crystal & symmetry & system & functional & remark & result \\
\hline
a shorted capacitor of tetragonal (P4mm) KNbO3 (001) between TiN(001) electrodes & - & 17 cation planes thick, ending in KO, rock-salt TiN strained to fit the film, started as one domain, polarity named as it started, planes counted from the interface that the polarization points away from & r2SCAN+rVV10 & not checked against measurements; the electrode is strained by up to 6.0%; the film split into two opposed domains, so its polarization and field are only means & layer-resolved density of states at E$_F$ for cation layer 1 0.015 per eV per cation; layer-resolved density of states at E$_F$ for cation layer 2 0.52 per eV per cation; layer-resolved density of states at E$_F$ for cation layer 3 0.0055 per eV per cation; layer-resolved density of states at E$_F$ for cation layer 4 0.38 per eV per cation; layer-resolved density of states at E$_F$ for cation layer 5 0.0055 per eV per cation; layer-resolved density of states at E$_F$ for cation layer 6 0.47 per eV per cation \\
monoclinic HfO2 & P21/c & C on O's site next to Si on Hf's site, on the O site with 4 Hf neighbours at a mean 2.20 Å, net spin 0 μB at charge +2 and 1 μB at charge +1, in a metastable form at charge +2 & HSE06 & it has rearranged away from the named sites; one charge is never the lowest (negative U) & ε(2+/+) − E$_v$ 2.40 eV; E$_c$ − ε(2+/+) 3.32 eV \\
adsorbed N$_2$ on the Al/Cu-terminated (001) facet of the η2 phase of CuAl (lattice parameters a > c > b) & - & - & r2SCAN+rVV10//rev-vdW-DF2 & the same calculation in rev-vdW-DF2 missed its lab check & adsorption energy, with more negative values meaning stronger binding -0.22 eV; energy of formation from NH$_3$(g) and H$_2$(g) 1.77 eV \\
atomic Cl adsorbed on Si-terminated C54-TiSi2(111) precovered with 1.7 C6H6 per nm² & - & 1.82 nm² cell & rev-vdW-DF2 & this method missed its lab check on clean surfaces & adsorption energy, with more negative values meaning stronger binding -3.38 eV \\
CF$_2$C(O)O on Ir(100) & - & - & rev-vdW-DF2 & this method missed its lab check & ΔE$_f$ [H$_2$O(g)/CH$_4$(g)/HF(g)/H$_2$(g) reference] 3.62 eV \\
bare zinc-blende ZnS(110) & - & etch step *Zn + *SH + HCl(g) → *Zn-Cl + H2S(g) (HCl turning SH into H2S; once the site has reacted with 1 HCl), 1.22 nm² cell & r2SCAN+rVV10 & not checked against measurements & adsorption energy E$_{ads}$ prior to reaction, with negative values for exothermic adsorption -0.68 eV; net reaction energy including product desorption, relative to the separated reactants 0.33 eV \\
NH$_2$O⁻ etching step breaking the Si-H bond of SiH-H on an edge of a ten-atom silicon cage cluster (H-capped, (100)-face-like), aqueous & - & 3 further explicit waters, etchant at 1 mol/L, associative path & PBE0-D3(BJ)/SMD//B3LYP-D4 & this method missed its lab check & complexation free energy at 25 °C (reactant complex minus separated reactants) 25.1 kJ mol⁻¹; Gibbs free energy of the intermediate (adduct) relative to the separated reactants at 25 °C 6.4 kJ mol⁻¹; ΔG(TS2, Si–H cleavage + H transfer) vs. separated reactants at 25 °C 65.8 kJ mol⁻¹; G(product complex) − G(separated reactants) at 25 °C -42.0 kJ mol⁻¹ \\
the reaction Ru(cod)(CO)3* → Ru(cyclo[CCH2CH2CHCHCH2CH2CH])(CO)3* + H* on Ru(0001) precovered with 7.5 O per nm² & - & 1.59 nm² cell, cod: 1,5-cyclooctadiene & rev-vdW-DF2 & this method missed its lab check on clean surfaces' barriers; a ligand is bound by another atom than usual & activation barrier relative to the adsorbed reactant 0.67 eV \\
the reaction Al(acac)Cl* → AlCl* + acac* on Al-terminated NiAl(100) & - & acac: acetylacetonate & RPBE//rev-vdW-DF2 & this method puts whole depositions too far uphill & energy of reaction with all species adsorbed separately -0.14 eV \\
hexagonal La2O3 & P-3m1 & Sc on La's site, net spin 1 μB at charge +1 and 0 μB at charge 0 & r²SCAN & one charge would lose its carrier to a band; the host also self-traps holes; such energies were too low in their lab check & vertical optical transition energy for hole ionization at q = +1 0.65 eV \\
reaction Al(CH3CH(CH2)CH3)(iPr-amd)* → Al(iPr-amd)* + CH3CH(CH2)CH3* on Al-terminated Ni2Al3(10-11) & - & iPr-amd: N,N'-diisopropylacetamidinate & rev-vdW-DF2 & this method missed its lab check; a much lower path may exist & activation barrier relative to the adsorbed reactant 1.25 eV \\
hexagonal MoS$_2$ (2H, P63/mmc) with 6.25% O occupancy of the S site (2.3×10²¹ O atoms/cm³) & - & bulk layered crystal, periodic array of neutral dopants, at the undoped r2SCAN+rVV10 lattice, no spin-orbit coupling & LAK on r2SCAN+rVV10 geometries & not checked against measurements & conduction electron group velocity as a fraction of the undoped band's at the filling level for one electron per dopant atom, corrected for folding by the dopant superlattice 0.78; spectral weight of the unfolded conduction band at the level corresponding to one electron per dopant 93 %; O character of the CB (at E$_F$ for 1 e⁻ per dopant) 1.8 %; replaced-atom character of the undoped conduction band at the energy corresponding to a filling of one electron per dopant 1.8 % \\
amorphous In-Ga-Zn-O (In:Ga:Zn = 4:1:1) & - & Zn atom (with a share of the trapped electrons; neighbours O at 1.90, 2.03 and 2.15 Å; nearest metal Ga at 2.41 Å; 1.73 Å from the defect) at an O vacancy (charge 0; the missing O was bonded to 2 In, 1 Ga and 1 Zn; nearest metals Zn at 1.7 Å, Ga at 2.0 Å, In at 2.4 Å, In at 2.6 Å and Ga at 3.2 Å) & r²SCAN & not checked against measurements; a learned potential made the glass; with the core hole its sign may differ & Zn 1s binding energy shift in the initial-state approximation, relative to the Zn mean in the pristine film 1.03 eV; initial-state Zn 1s core-level binding energy shift relative to the same atom in the defect-free structure 0.53 eV \\
amorphous InGaZnO$_4$ generated with a cooling rate of 3 K/ps & - & O atom (bonded to 1 In, 1 Ga and 1 Zn; 3.42 Å from the defect) at interstitial H (charge -1; as a hydroxyl; nearest metals Ga at 2.4 Å, Zn at 2.4 Å, In at 2.5 Å, In at 2.8 Å and Ga at 3.3 Å) & r²SCAN & not checked against measurements; a learned potential made the glass; it may ionize in a larger cell; metals trap two of the electrons, and in HSE06 such forms are almost never as stable as charge +1; includes a lasting rearrangement of the glass; without the cell's charged background, about 0.2 eV higher per unit of positive charge; with the core hole its sign may differ & O 1s binding energy shift in the initial-state approximation, relative to the O mean in the pristine film 0.47 eV; initial-state O 1s core-level binding energy shift relative to the same atom in the defect-free structure -0.05 eV \\
fluorinated rutile-phase GeO$_2$(110) carrying 5.6 on-top F and 5.6 bridging F per nm² & - & etch step *GeF2 + *O + HF(g) + HF(g) → *GeF2-F + *O-H + HF(g) (HF splitting its H-F bond over GeF2 and O, with a second HF as the proton's relay), at a site with one Ge that starts bonded to O at 1.84, O at 1.84, O at 1.86, O at 1.86, F at 1.92 and F at 1.92 Å, 1.07 nm² cell & HSE06-D3(BJ)//r2SCAN+rVV10 & not checked against measurements; other bonds change too; sensitive to the slab's thickness; the product isn't quite the equation's & reverse barrier height measured from the adsorbed product state 0.21 eV \\
conversion of the ring species cyclo[CH$_2$CH$_2$CH$_2$CHCH]* to cyclo[CH$_2$CH$_2$CHCHCH]* with release of H* onto Hf/N-terminated HfN(100) & - & - & optB88-vdW//rev-vdW-DF2 & the same calculation in rev-vdW-DF2 missed its lab check & activation barrier relative to the adsorbed reactant 0.81 eV; E$_{TS}$ relative to the gas-phase reactant -0.51 eV \\